Calculated properties

Crystal, Symmetry, Case, Theory, ⟨dNN⟩ [Å], Distance between the top and bottom atomic planes of the slab [Å], Closest atom–atom distance [Å]
trigonal WAlN2, P3m1, "(11-20) surface plane, 9.0 Å film", DFT (PBE), 1.890, 7.736, 1.825